Calculated properties

HSE06 hybrid DFT run on tetragonal Al2SbAs (P-4m2, no. 115), W-for-Al substitution, an ordered alloy finished: PL band width W(300 K) for hole capture by the 0 state = 0.26 eV
r2SCAN+rVV10 run on magnesium-doped Hf0.5Zr0.5O2 in the polar Pca2_1 phase, Mg on 6.25% of cation sites with compensating V_O on 3.12% of O sites, (001) film at -2% biaxial strain, one quasi-random Hf15Zr15Mg2O62 cell, uniform polarization reversal with oxygen crossing the cation planes, through Pbcm (remark: this method missed its lab check; real films switch at far lower fields) finished: intrinsic coercive field for forward switching, from the steepest slope of the energy path = 23.4 MV/cm, intrinsic Ec from the steepest slope of the path (backward) = 14.1 MV/cm
optB88-vdW//rev-vdW-DF2 run on AlH2(iPr-amd) adsorbed on Al/Cu-terminated η2-CuAl(001) (axes b < c < a), iPr-amd: N,N'-diisopropylacetamidinate (remark: the same calculation in rev-vdW-DF2 missed its lab check on binding energies) finished: adsorption free energy in the harmonic approximation at 200 °C and 10 Pa = -0.66 eV, adsorption free energy in the harmonic approximation at 300 °C and 10 Pa = -0.34 eV, adsorption free energy in the harmonic approximation at 400 °C and 10 Pa = -0.02 eV
PBEsol on r2SCAN+rVV10 geometries run on a free-standing (101) film of 6 cation layers cut from tetragonal (P42/nmc) ZrO2, indexed on a 3.6 × 3.6 × 5.2 Å cell, bare, doped with 1 Ca for Zr and 1 O vacancy per 45 Å² cell, dopants in the second cation layer (remark: not checked against measurements) finished: solution energy per Ca from rock-salt (B1) CaO, precipitating monoclinic ZrO2 = -0.713 eV per Ca, vacuum-level offset of the doped film minus that of the undoped film (dopant-side face relative to the opposite face) = -0.79 eV